DFT results

Crystal  Symmetry  Method  WGP extinction ratio at λ = 248 nm [dB]  Wire-grid pass-axis transmission (248 nm) [%]
Sb<sub>2</sub>AsTe  P-3m1  Meep, on r²SCAN+rVV10  16.7  43